DFT results

When FePS3 (C2/m) is calculated with LDA+U (remark: not the ground state), the net magnetization is 0.0 Bohr magnetons per atom. When K2TlScBr6 (Fm-3m) is calculated with DFT-PBEsol, the atomic volume is 37 Å³/atom.